Computed values

Hf2NbCN2 [P3m1], neutral Nb vacancy, 24-atom cell, from the pure elements
functional: MACE-MPA-0 (machine-learned potential)
formation energy: 2.8 eV

NiCuAl2 [P4/mmm], neutral Al vacancy, 32-atom cell, from the pure elements
functional: GGA-PBE
formation energy: 1.6 eV

CSi3 [#115], V_C⁰ center, 32-atom cell, C-rich
functional: PET-OMat-S (machine-learned potential)
formation energy: 1.1 eV

BiIn3O6 [R3], neutral In vacancy (site 3 of 3), 30-atom cell, from the pure elements
functional: LAK
remark: doubtful: it includes the strain energy of another functional's geometry
formation energy: 6.0 eV

HfNbC2 (hafnium niobium carbide) [#123], V_Nb⁰ center, 32-atom cell, from the pure elements
functional: GGA-PBE
remark: doubtful: it includes the strain energy of another functional's geometry
formation energy: 6.0 eV

Ga2Al2PAs3 [#156], P_i⁰ center, 32-atom cell, from the pure elements
functional: MACE-MPA-0 (machine-learned potential)
formation energy: 2.2 eV

TaW2N3 [R32], neutral Ta vacancy, 24-atom cell, from the pure elements
functional: r2SCAN+rVV10
remark: doubtful: it includes the strain energy of another functional's geometry
formation energy: 0.0 eV

HfO2 [P42/nmc], neutral O vacancy, 24-atom cell, Hf-rich
functional: GGA-PBEsol
formation energy: 0.9 eV

Ga2Al3P3As2 [Cm], neutral Ga vacancy (next to 2 As and 2 P), 30-atom cell, from the pure elements
functional: PBE+D3(BJ)
remark: doubtful: it includes the strain energy of another functional's geometry
formation energy: 4.2 eV

Ti2Pt2GeSi [#160], Ge_Ti⁰ center (site 1 of 2), 24-atom cell, from the pure elements
functional: TPSS
remark: doubtful: it includes the strain energy of another functional's geometry
formation energy: 2.2 eV

Pt4S4Se3Te [#1], Se_Pt⁰ center (next to 4 S and 2 Se), 24-atom cell, from the pure elements
functional: rev-vdW-DF2
formation energy: 1.7 eV

TiSnS3Se [#46], V_Sn⁰ center, 24-atom cell, from the pure elements
functional: GGA-PBEsol
remark: doubtful: it includes the strain energy of another functional's geometry
formation energy: 2.6 eV

intermetallic TaMoCo4 [#216], Co_Mo⁰ center, 24-atom cell, from the pure elements
functional: GGA-PBE
remark: doubtful: it includes the strain energy of another functional's geometry
formation energy: -0.1 eV

GeBi4Te7 [#164], Ge_i⁰ center, 36-atom cell, from the pure elements
functional: LDA
remark: doubtful: it includes the strain energy of another functional's geometry
formation energy: 1.3 eV

ordered Ga0.5Al0.5N [#8], V_Ga⁰ center (site 2 of 3), 36-atom cell, from the pure elements
functional: GGA-PBE
remark: doubtful: it includes the strain energy of another functional's geometry
formation energy: 7.2 eV

Na2FeZnAs2 [P-4m2], neutral Fe-on-As antisite, 24-atom cell, from the pure elements
functional: PET-OMat-S (machine-learned potential)
remark: not the ground state
formation energy: 2.8 eV